Formula & Symmetry & Theory & Position of the strongest infrared absorption band [1/cm] & Intensity of the strongest IR band [km/mol] & Total infrared absorption intensity [km/mol] & Highest longitudinal-optic (LO) polar mode frequency [1/cm] \\
\hline
monoclinic Ga$_{3}$AsTeSe$_{2}$ & Cm & r²SCAN+rVV10 and r²SCAN & 279 & 255 & 1324 & 297 \\
trigonal MnZn$_{4}$S$_{5}$ & P3m1 & r²SCAN and HSE06 & 274 & 922 & 2637 & 349 \\
KHTeOF4 & P21 & DFT-r2SCAN & 3452 & 1410 & 3435 & 3489 \\
rhombohedral Al$_{2}$SrAs$_{2}$ & R$\bar{3}$m & r²SCAN+rVV10 and r²SCAN & 283 & 1063 & 1531 & 322 \\
RbDyS2 & R-3m & r²SCAN+rVV10 and r²SCAN & 178 & 1096 & 1372 & 297 \\
In2S3 & R-3c & DFT-r2SCAN & 242 & 1226 & 2678 & 321 \\
beta-HfNCl & - & r²SCAN+rVV10 and r²SCAN & 549 & 2034 & 2486 & 706 \\
tetragonal Mg$_{2}$SiO$_{4}$ & I$\bar{4}$2d & DFT-r2SCAN & 921 & 1256 & 4119 & 1025 \\
tetragonal CdAg$_{2}$GeTe$_{4}$ & I$\bar{4}$ & r²SCAN+rVV10 and r²SCAN & 213 & 275 & 770 & 221 \\
Al11O15N & P1 & DFT-r2SCAN & 510 & 1410 & 21783 & 981 \\
cubic Zn$_{3}$HgS$_{4}$ & P$\bar{4}$3m & DFT-r2SCAN & 246 & 2159 & 2367 & 322 \\
tetragonal LiUO$_{2}$(PO$_{4}$)·4H$_{2}$O & P4/n & r²SCAN+rVV10 and r²SCAN & 3415 & 5263 & 17975 & 3547 \\